DFT results

Task: estimate the PET-OMAD-S+D3(BJ) (machine-learned potential) result for trigonal In3AsSb2 (P3m1).
Answer: cell volume per atom 31 Å³ per atom

Q: What does DFT (r2SCAN) give for chalcopyrite ZnGeAs2 (I-42d)?
A: The Hill shear modulus is 44.63 GPa, the Young's modulus (Voigt–Reuss–Hill average) is 110.7 GPa, the C11 is 112.1 GPa, the C12 is 49.95 GPa and the C13 is 50.90 GPa.

Q: What does DFT (PBE) give for PtGe (P213)?
A: The theoretical density is 13.22 g/cc, the ⟨dNN⟩ is 2.595 Å, the lattice constant a is 5.123 Å and the average nearest-neighbor distance at the 13-coordinate Pt site is 2.994 Å.

Task: estimate the SevenNet-l3i5 (machine-learned potential) result for Tl3AsO3 (R3m).
Answer: lowest zone-centre optic mode frequency (negative when imaginary) 21.83 cm⁻¹

Q: What does HSE03 give for cubic BaTiO3?
A: The theoretical Eg is 3.0 eV.
In the lab, BaTiO3 (Pm-3m) shows a band gap of 3.41 eV (thermal gap from high-temperature equilibrium conductivity (above 600 C), conductivity minimum vs PO2).

Task: estimate the WC result for NaAg4Br5 (C2/m).
Answer: cell volume per atom 23 Å³ per atom

Task: estimate the PET-OMat-S (machine-learned potential) result for hexagonal Mn2SeTe (P-6m2) (under biaxial strain of -0.5% in the (11-20) plane).
Answer: cell volume per atom 21 Å³ per atom

Task: estimate the DFT (r2SCAN) result for trigonal Ga3AlN4 (P3m1) (under biaxial strain of +2% in the (0001) plane) (remark: without LO-TO splitting).
Answer: top zone-centre optical mode 763 cm⁻¹

Q: What does DFT (PBEsol) give for cubic Ca2HgSb (Fm-3m) ((111) plane strained biaxially by +3%, remaining dimensions unchanged)?
A: The N(E) within ~0.2 eV of EF is 0.775 states/eV per atom, the avg. Fermi velocity vF is 5.578 10⁵ m/s and the half-trace of the in-plane stress tensor (compression negative) is 2.408 GPa.

Task: estimate the PET-OMAD-S+D3(BJ) (machine-learned potential) result for CuAu-ordered InGaSb2 (under biaxial strain of -2% in the (001) plane).
Answer: cell volume per atom 30 Å³ per atom

Q: What does DFT-LDA give for trigonal WMoSe2Te2 (P3m1) (P = 1.5 GPa)?
A: The hole effective mass mh* harmonically averaged over directions is 0.995 m_e.

Task: estimate the PET-OMat-S (machine-learned potential) result for monoclinic Cu5In4Sn (Cm).
Answer: lowest zone-centre optic mode frequency (negative when imaginary) 32.27 cm⁻¹

Task: estimate the r2SCAN+rVV10 result for monoclinic ZrTiSiGe (Pm) (P = 9 GPa).
Answer: N(E) within ~0.2 eV of EF 0.229 states/eV per atom

Task: estimate the vdW-DF-cx result for tetragonal TlLiOS (P4/nmm) (remark: doubtful: the cell is unstable against strain in DFT).
Answer: C11 102.1 GPa, C12 44.55 GPa, C13 34.68 GPa, C33 68.77 GPa and C44 -98.63 GPa

Task: estimate the HSEsol result for a nanosheet of Al2SeS.
Answer: theoretical Eg^dir 3.441 eV

Q: What does SevenNet-0 (machine-learned potential) give for trigonal TiVWN3 (P3m1)?
A: The cell volume per atom is 10 Å³ per atom.